First-principles data

When La₇In₃N₂ (space group Cmmm) is calculated with r2SCAN meta-GGA, the absorptive part of the interband relative permittivity at 0.5 eV is 28, the absorptive part of the interband relative permittivity at 0.75 eV is 32, the absorptive part of the interband relative permittivity at 1 eV is 26, the absorptive part of the interband relative permittivity at 1.25 eV is 31, the absorptive part of the interband relative permittivity at 1.5 eV is 30 and the absorptive part of the interband relative permittivity at 2 eV is 18.

We ran r2SCAN meta-GGA on Li₂SrGeS₄ (space group I4̄2m) and found that its ⟨q_Bader⟩(Li) is 0.89 e, its ⟨q_Bader⟩(Sr) is 1.58 e, its ⟨q_Bader⟩(Ge) is 1.46 e and its ⟨q_Bader⟩(S) is -1.20 e.

We ran r2SCAN meta-GGA on Sc₃MgN (space group Cm) and found that its shortest Sc–N bond length is 2.20 Å and its shortest Sc–Mg bond length is 3.18 Å.

When Ba₂MnN₃ (space group Cmce) is calculated with r2SCAN meta-GGA, the net magnetic moment μ is 0.00 μB/atom.

We ran r2SCAN meta-GGA on Mg₁₈Al₁₁ (space group Cm) and found that its nearest-neighbour Al–Al distance is 2.68 Å, its shortest Mg–Al bond length is 2.76 Å and its nearest-neighbour Mg–Mg distance is 2.92 Å.

When Na₂LiLaBr₆ (space group R3) is calculated with r2SCAN+rVV10, the enthalpy of formation is -1.93 eV atom⁻¹.

We ran r2SCAN meta-GGA on Pd₅PtIn₆ (space group Cmmm) and found that its unscreened free-carrier plasma energy ħω_p is 7.17 eV, its lowest unscreened intraband plasma energy over electric-field directions is 6.96 eV, its energy of the lowest-lying plasmon is 11.54 eV, its localized surface plasmon resonance quality factor −ε_1/ε_2 at 633 nm is 0.49, its fraction of incident sunlight absorbed by an opaque specimen is 30 % and its luminous transmittance T_lum for a 10 nm thin film is 44 %.

We ran r2SCAN meta-GGA on TlCrS2 (space group P21/m) and found that its conduction-band effective mass at 16° from [101̄] is 0.31 m0, its conduction-band effective mass along b is 0.44 m0 and its electron effective mass along [101] is 0.70 m0.

When NbVO4 (space group P21/c) is calculated with r2SCAN+U, the mean Nb Bader volume is 9.1 Å3, the mean V Bader volume is 7.9 Å3 and the mean O Bader volume is 12.2 Å3.

We ran r2SCAN meta-GGA on HfZr₂TiO (space group P4/mmm) and found that its product of resistivity and electron mean free path along the least favourable axis is 11.1 ×10⁻¹⁶ Ω m² and its degree of spin polarization of the current is -2 %.

When Ra₂CdNpO₆ (space group Fm3̄m) is calculated with r2SCAN+U, the absolute value of eQV_zz/h at the oxygen nucleus is 2.45 MHz and the highest-frequency O NQR line is 0.735 MHz.

We ran r2SCAN+rVV10 on BaPtAs₂ (space group P2/m) and found that its C46 is -33.8 GPa.

We ran r2SCAN meta-GGA on Ti₂Ir (space group Cmcm) and found that its product of resistivity and electron mean free path along the least favourable axis is 28.0 ×10⁻¹⁶ Ω m².

When Y₂Pd₅Cu₅ (space group Pmmm) is calculated with r2SCAN meta-GGA, the product of resistivity and electron mean free path along the least favourable axis is 22.8 ×10⁻¹⁶ Ω m².

We ran r2SCAN meta-GGA on Nb₃Ga₂ (space group P4/mbm) and found that its real relative permittivity (n² − k²) at 633 nm is 4.6 and its Im(ε) at 633 nm is 20.

We ran r2SCAN+rVV10 on C₉H₁₅N₉OZn (space group Cc) and found that its calculated VBM–CBM gap is 4.77 eV.

When RbTaV2O8 (space group Pnma) is calculated with r2SCAN+SOC, the VB spin splitting is 0.00 meV, the valence-band spin-splitting coefficient α is 0.00 eV Å, the spin-splitting energy ΔE (CB) is 0.00 meV and the conduction-band spin-splitting coefficient α is 0.00 eV Å.

When Ba₂LaTi₃O₉ (space group Cmmm) is calculated with r2SCAN+U, the mean Ba Bader volume is 20.4 Å3, the mean La Bader volume is 17.8 Å3, the mean Ti Bader volume is 7.0 Å3 and the mean O Bader volume is 12.1 Å3.

We ran r2SCAN+rVV10 on MgSnBi₂ (space group I4̄2d) and found that its electron occupation of the 5s subshell per tin atom is 1.4, its mean energy of the filled tin 5s states measured from the Fermi level is -7.47 eV, its electron occupation of the 5p subshell per tin atom is 2.4, its electron occupation of the 6s subshell per bismuth atom is 1.8, its mean energy of the filled bismuth 6s states measured from the Fermi level is -10.92 eV and its electron occupation of the 6p subshell per bismuth atom is 3.9.

When Fe(BF₄)₃ (space group P6₃/m) is calculated with r2SCAN+U+rVV10, the modulus of elasticity in shear is 15.9 GPa, the modulus of elasticity is 40.0 GPa, the Poisson's ratio σ is 0.26, the ρ is 2.96 g/cm3, the B is 16.8 GPa and the universal anisotropy factor A_U is 6.4.

We ran r2SCAN meta-GGA on Mg3IrSi3 (space group C2/m) and found that its ⟨q_Bader⟩(Mg) is 1.61 e, its ⟨q_Bader⟩(Ir) is -2.60 e and its ⟨q_Bader⟩(Si) is -0.74 e.

When UIrGe (space group Pnma) is calculated with r2SCAN meta-GGA, the C11 is 198 GPa, the C12 is 91.7 GPa, the C13 is 110 GPa, the C22 is 249 GPa, the C23 is 164 GPa and the C33 is 246 GPa.

When Zr3Ni2Ru (space group P4/mmm) is calculated with r2SCAN meta-GGA, the principal EFG component V_zz at the Ni site is -0.49 ×10²¹ V/m², the asymmetry parameter η of the Ni EFG tensor is 0.00, the absolute value of eQV_zz/h at the nickel nucleus is 1.90 MHz, the highest-frequency Ni NQR line is 0.951 MHz, the principal EFG component V_zz at the Ru site is 0.41 ×10²¹ V/m² and the asymmetry parameter η of the Ru EFG tensor is 0.00.

When Mg₅PdIn₄ (space group P4/mmm) is calculated with r2SCAN meta-GGA, the N(E_F) is 0.38 per eV per atom.

We ran r2SCAN meta-GGA on TlHP2O7 (space group P21/c) and found that its mean Tl Bader volume is 15.3 Å3, its mean H Bader volume is 1.7 Å3, its mean P Bader volume is 2.9 Å3 and its mean O Bader volume is 16.5 Å3.

We ran r2SCAN+rVV10 on AlH5 (space group P2/m) and found that its electron occupation of the 3p subshell per aluminum atom is 1.7, its Al 3p-band center vs. VBM (occupied states) is -3.44 eV, its electron occupation of the 1s subshell per hydrogen atom is 1.1 and its H 1s-band center vs. VBM (occupied states) is -3.27 eV.

When Cu₅S₄ (space group I4̄2m) is calculated with r2SCAN meta-GGA, the electron occupation of the 3d subshell per copper atom is 9.6, the mean energy of the filled copper 3d states measured from the Fermi level is -2.63 eV, the electron occupation of the 3p subshell per sulfur atom is 4.9 and the mean energy of the filled sulfur 3p states measured from the Fermi level is -3.95 eV.

We ran r2SCAN meta-GGA on BaIr₂Sb₂ (space group P2₁/m) and found that its electron occupation of the 5p subshell per antimony atom is 3.5 and its mean energy of the filled antimony 5p states measured from the Fermi level is -3.85 eV.

When PdGa₄Al (space group I4/mcm) is calculated with r2SCAN meta-GGA, the plasma frequency ω_p is 4.59 eV, the rms electron group velocity at E_F is 9.38 ×10⁵ m/s, the λ × ρ_0 is 23.8 ×10⁻¹⁶ Ω m², the minimum plasma frequency is 3.46 eV, the Drude plasma energy (maximum over directions) is 6.28 eV and the resistivity–mean free path product along the best axis is 14.0 ×10⁻¹⁶ Ω m².

We ran r2SCAN meta-GGA on Hf2RuPd (space group P4/mmm) and found that its enthalpy of formation is -0.71 eV atom⁻¹.

We ran r2SCAN meta-GGA on LaSc₂MgPt₂ (space group P3̄m1) and found that its CIELAB lightness is 78, its CIE 1976 a* coordinate is -4, its b* is 12 and its colour coordinate C* (CIELAB) is 13.

When BiCuOTe (space group P4/nmm) is calculated with r2SCAN shifted to the HSE06 gap, the calculated absorption threshold measured from the band-gap energy is 0.46 eV, the optical absorption edge at 10 μm⁻¹ (direct transitions only) is 1.59 eV, the coefficient of direct absorption for 589 nm light is 29 per μm and the ideal solar cell efficiency for a 0.5 μm thick absorber with direct absorption only is 8.6 %.